First-principles data

Q: What does r2SCAN+U give for CmVO4 (P2_1/c, monoclinic) (temperature: 600) (remark: without scattering by spins)?
A: The r2SCAN+U Boltzmann-transport lattice thermal conductivity κ_l along the highest-κ direction at 600 K is 1.54 W m-1 K-1, the κ_l,avg (600 K, isotopically pure, BTE, r²SCAN+U) is 1.38 W m-1 K-1, the a-axis lattice thermal conductivity κ_lat at 600 K (r2SCAN+U, phonon BTE) is 1.29 W m-1 K-1, the r2SCAN+U phonon thermal conductivity in the b direction at 600 K from the Boltzmann transport equation is 1.31 W m-1 K-1 and the lattice thermal conductivity along the c axis at 600 K (BTE, r2SCAN+U) is 1.53 W m-1 K-1.

Q: What does r2SCAN+U give for spinel CaCr2O4 (temperature: 600) (remark: without scattering by spins)?
A: The r2SCAN+U Boltzmann-transport lattice thermal conductivity κ_l along the highest-κ direction at 600 K is 8.52 W m-1 K-1, the κ_l,avg (600 K, isotopically pure, BTE, r²SCAN+U) is 8.56 W m-1 K-1, the a-axis lattice thermal conductivity κ_lat at 600 K (r2SCAN+U, phonon BTE) is 8.52 W m-1 K-1, the r2SCAN+U phonon thermal conductivity in the b direction at 600 K from the Boltzmann transport equation is 8.52 W m-1 K-1 and the lattice thermal conductivity along the c axis at 600 K (BTE, r2SCAN+U) is 8.52 W m-1 K-1.